Computed values

At the DFT-PBEsol level, NbMoSi2C4 in P3m1 shows a bulk modulus K of 210 GPa.
At the DFT-r2SCAN level, AgCd2AlS4 in I-42m shows a formation energy from the elements of -0.86 eV/atom.
According to DFT-PBEsol, Sc6TeO12 in R-3 has a hole eff. mass (directional harmonic avg.) of 1.441 m_e.
At the DFT-PBEsol level, MnNiZn6 in I4/mmm shows a formation energy from the elements of -0.09 eV/atom.
According to HSE06+D3(BJ), C12H12N2Te2 in P-1 (+1.5% uniaxial strain along [001]) has a theoretical minimum direct energy gap of 2.139 eV and a hole eff. mass (directional harmonic avg.) of 1.340 m_e.
At the BEEF-vdW level, Mn2Au10AlIn in I4/mmm (FM spin arrangement) (remark: doubtful: it relaxed to a cell whose proportions differ from the given one's by over 8%) shows a formation energy from the elements of -0.07 eV/atom.
At the DFT-r2SCAN level, Hg2Be3Se3Te2 in Cm shows a theoretical minimum direct energy gap of 0.888 eV.
According to DFT-PBEsol, Ru6Al4SiGe in C2/m (under uniaxial strain of +1% in the [100] direction) has an electronic DOS in a window of about ±0.4 eV centered on the Fermi energy of 0.569 states/eV per atom, an E(ε) − E(0) of 1.269 meV/atom and a stress along the uniaxial loading direction (positive for tension) of 3.141 GPa.
At the DFT-r2SCAN level, infinite-layer LaNiO2 (at a pressure of 15 GPa) shows a net magnetization of 0.23 μB/atom.
At the DFT-r2SCAN level, BiAlPAs in Cm shows a volumetric mass density of 5.202 g/cm^3, a nearest-neighbor distance averaged over all atoms of 2.474 Å, a unit-cell parameter a of 13.36 Å, a b-axis length of 4.013 Å, a unit-cell parameter c of 8.502 Å and a β angle of the conventional unit cell of 106.7 deg.
At the DFT-PBEsol level, Cu2CdSnS4 in Aem2 shows a volume per atom of 20.9 Å3/atom.
According to TPSS, Fe3Pd3Pt2 in Pmmm has an electronic DOS in a window of about ±0.2 eV centered on the Fermi energy of 0.719 states/eV per atom, a spin polarisation near the Fermi level of -47.97 % and a maximum atom-resolved spin moment of 3.202 μ_B.
According to DFT-PBEsol, Ta7W in Cmmm (under uniaxial strain of -2% in the [100] direction) has a volume per atom of 17.3 Å3/atom.
At the DFT-PBEsol level, NbMo4Co in F-43m (on the lattice of NbFe4Co) shows a Poisson's ratio (Voigt–Reuss–Hill average) of 0.402, a polycrystalline P-wave velocity of 8.038 km s⁻¹, a transverse sound velocity v_t of the polycrystalline aggregate of 3.254 km s⁻¹ and a θ_D from elastic constants of 482.5 K.
According to DFT-PBEsol, FeIr2Zn in R-3m (FM configuration) has a net magnetization of 0.70 μB/atom.
According to DFT-PBEsol, HfTi2N3 in C2/m (under biaxial strain of +1% in the (010) plane) has a theoretical band gap of 0.00 eV.
At the PBEsol+DMFT level, VMnIrAu in Pmmm shows a largest persistent d-electron local moment in the paramagnet of 2.593 μ_B and a largest unscreened (instantaneous) d-shell local moment of 3.083 μ_B.
According to DFT-PBEsol, Ru5Ni4 in I4/mmm has an electronic DOS in a window of about ±0.2 eV centered on the Fermi energy of 1.139 states/eV per atom.
According to DFT-r2SCAN, NbVRu4Zn2 in P4/mmm has a unit-cell parameter a of 3.074 Å, a unit-cell parameter c of 11.84 Å, a volumetric mass density of 10.08 g/cm^3, a nearest-neighbor distance averaged over all atoms of 2.622 Å, a d_min(Nb–first shell) of 2.665 Å and a first-shell Nb bond distance (max.) of 2.665 Å.
According to DFT-HSE06, Sc2FeVO6 in R3 (-2.4% biaxial strain parallel to (0001), zero out-of-plane strain) has a maximum atom-resolved spin moment of 4.111 μ_B, an E(ε) − E(0) of 21.35 meV/atom and an average in-plane stress (σ_xx + σ_yy)/2 (tensile > 0) of -13.80 GPa.
At the DFT-r2SCAN level, Ruddlesden-Popper Ba2SnO4 in I4/mmm (under uniaxial strain of +1% in the [110] direction) (remark: doubtful) shows a hole eff. mass (directional harmonic avg.) of 1.888 m_e.
According to r2SCAN+D3(BJ), I2Br in C2 (-1% uniaxial strain along [100]) has a unit-cell parameter a of 6.949 Å, a b-axis length of 5.566 Å, a unit-cell parameter c of 12.80 Å, a volumetric mass density of 4.585 g/cm^3, a nearest-neighbor distance averaged over all atoms of 2.758 Å and a d_min(I–first shell) of 2.714 Å.
At the DFT-r2SCAN level, Hf3NbC2Si2 in P-6m2 shows a 589 nm reflectivity of 50.22 %, an index of refraction at 589 nm of 3.461, an index of refraction at 193 nm of 2.037 and an Im(ñ) at 193 nm of 2.012.
At the revM06 level, ordered Mg0.4Hg0.6Te in I-4m2 shows a theoretical band gap of 2.32 eV.
At the r2SCAN+D3(BJ) level, Mo3ReS6Te2 in Imm2 (under biaxial strain of +0.75% in the (010) plane) shows a first-shell Re bond distance (max.) of 2.409 Å and a strain perpendicular to the (010) plane of -0.438 %.
At the BLYP level, Au6ZnGa in Cmmm (shear strain of +0.75% between the [010] and [100] directions) shows an electronic DOS in a window of about ±0.2 eV centered on the Fermi energy of 0.289 states/eV per atom.
According to DFT-PBEsol, Lu3GaO in Pm-3m has an electronic DOS in a window of about ±0.2 eV centered on the Fermi energy of 0.570 states/eV per atom, an arithmetic mean of the Voigt and Reuss shear moduli of 52.07 GPa, a Hill-averaged Young's modulus of 133.3 GPa, a C11 of 189.7 GPa, a C12 of 57.04 GPa and a C44 of 44.26 GPa.
According to PBEsol+DMFT, Ru3Ir4 in I4/mmm has a theoretical band gap of 0.00 eV.
According to MACE-MPA-0+D3(BJ) (machine-learned potential), BaHfSb2O8 in C2/m (under biaxial strain of -1.5% in the (001) plane) has a volume per atom of 16.9 Å3/atom.
At the DFT-r2SCAN level, CsCrSO6 in P312 shows a formation energy from the elements of -1.49 eV/atom.
At the HSE06+D3(BJ) level, CuSnO2 in C2/m (under biaxial strain of -4.5% in the (010) plane) shows a net magnetization of 0.00 μB/atom.
According to DFT-PBEsol, CrHfF6 in I4/mmm (at a pressure of 3 GPa) has a maximum atom-resolved spin moment of 3.682 μ_B, a magnetocrystalline anisotropy K per atom (K > 0 for an easy axis) of 0.134 meV/atom, a uniaxial magnetocrystalline anisotropy constant K_u (positive for easy axis) of 1.316 MJ/m³ and an orbital magnetic moment of the most magnetic element of -0.063 μ_B.